Computed values

Crystal	Case	Method	Remark	Energy of the transition state less that on the clean surface, both relative to the gas [eV]
the reaction SiH(CH3)3* → Si(CH3)3* + H* on Ru(0001) precovered with 11.8 Si per nm²	1.02 nm² cell	rev-vdW-DF2	this method missed its lab check on clean surfaces' barriers; the surface itself rearranges; counts from the reactant's rearranged layer; the clean surface's value is doubtful	0.05
bond-breaking step MoOCl4* → MoOCl3* + Cl* on boron-precovered molybdenum (110), 23.2 B nm⁻²	1.12 nm² surface supercell	optB88-vdW//rev-vdW-DF2	the same calculation in rev-vdW-DF2 missed its lab check on clean surfaces' barriers; it binds differently on the clean surface; the clean surface's value is doubtful	4.07
reaction Cu(dmap)2* → Cu(CH3N(CH3)CH2CH(CH2)O)(dmap)* + H* on Al-terminated θ-CuAl2(001) precovered with 1.1 dmap per nm²	1.83 nm² cell, dmap: 1-dimethylamino-2-propoxide	r²SCAN+rVV10//rev-vdW-DF2	the same calculation in rev-vdW-DF2 missed its lab check on clean surfaces' barriers; the surface itself rearranges; it binds differently on the clean surface	0.68
reaction of adsorbed H2O with adsorbed F to give adsorbed HF and adsorbed OH on Ir(111) pre-covered with 13.6 F atoms per nm²	1.03 nm² surface supercell	optB88-vdW//rev-vdW-DF2	the same calculation in rev-vdW-DF2 missed its lab check on clean surfaces' barriers; the clean surface's value is doubtful; the barrier may be too low, as DFT didn't follow the whole path	-1.07
the reaction O2* → 2 O* on Rh(111) precovered with 2.0 CH2CHCH2 per nm²	1.01 nm² cell	optB88-vdW//rev-vdW-DF2	the same calculation in rev-vdW-DF2 missed its lab check on clean surfaces' barriers; the clean surface's value is doubtful	-0.18